First-principles data

crystal	system	functional	remark	highest zone-center phonon [cm⁻¹]
P-aurous bromide	ε_[100] = -4.5%, uniaxial	MACE-MPA-0+D3(BJ) (machine-learned potential)	without LO-TO splitting	244
marcasite-type nickel diantimonide	(010) biaxial strain, ε = +1.6%	r2SCAN	without LO-TO splitting	235